{"formula": "Mg2Hg4MnZnTe8", "sg": "I-42m", "xc": "HISS", "remark": "doubtful: it includes the strain energy of another functional's geometry", "energy of mixing from MgHg2ZnTe4 and MgHg2MnTe4 in the P-4m2 structure [meV/atom]": -0.877}